Calculated properties

Q: What does r2SCAN+U give for NaPuO5C (space group P6_3/mmc, no. 194)?
A: The net spin moment is 0.0 μ_B/atom.

Task: estimate the DFT (r2SCAN) result for TiVZn$_{2}$ (space group P4/mmm).
Answer: net spin moment 0.0 μ_B/atom

Task: estimate the r2SCAN+U result for Cu$_{3}$F$_{12}$Li$_{4}$Pb (space group Im$\bar{3}$).
Answer: net spin moment 0.1 μ_B/atom

Task: estimate the r2SCAN+U result for BaF$_{7}$MgMn (space group P2$_{1}$/c).
Answer: net spin moment 0.4 μ_B/atom

Q: What does r2SCAN+rVV10 give for C$_{6}$H$_{10}$CuLi$_{2}$O$_{11}$ (space group P$\bar{1}$)?
A: The net spin moment is 0.0 μ_B/atom.

Task: estimate the r2SCAN+U result for Mn$_{4}$O$_{15}$Si$_{5}$ (space group P$\bar{1}$).
Answer: net spin moment 0.0 μ_B/atom

Task: estimate the r2SCAN+U result for Ca$_{2}$CoF$_{6}$ (space group P2$_{1}$/c).
Answer: net spin moment 0.3 μ_B/atom

Task: estimate the DFT (r2SCAN) result for Cr$_{6}$P$_{4}$Zr (space group P$\bar{6}$m2).
Answer: net spin moment 0.1 μ_B/atom

Task: estimate the DFT (r2SCAN) result for Fe$_{2}$Mo$_{2}$Y (space group I4/mmm).
Answer: net spin moment 0.0 μ_B/atom

Q: What does DFT (r2SCAN) give for Fe$_{2}$La$_{3}$N$_{3}$Si$_{2}$ (space group I4/mmm)?
A: The net spin moment is 0.4 μ_B/atom.

Q: What does DFT (r2SCAN) give for EuO$_{4}$Sc$_{2}$ (space group Fd$\bar{3}$m)?
A: The net spin moment is 0.0 μ_B/atom.

Task: estimate the r2SCAN+rVV10 result for Ce$_{4}$S$_{8}$Tl (space group C2/m).
Answer: net spin moment 0.1 μ_B/atom

Task: estimate the r2SCAN+rVV10 result for Ca2NiIr (space group R3m).
Answer: net spin moment 0.0 μ_B/atom

Q: What does DFT (r2SCAN) give for CsEuF$_{6}$Rb$_{2}$ (space group C2/m)?
A: The net spin moment is 0.6 μ_B/atom.

Task: estimate the DFT (r2SCAN) result for Ge$_{2}$MnSr (space group P2$_{1}$/m).
Answer: net spin moment 0.0 μ_B/atom

Task: estimate the DFT (r2SCAN) result for Fe$_{2}$MnPd$_{5}$ (space group Pbam).
Answer: net spin moment 0.0 μ_B/atom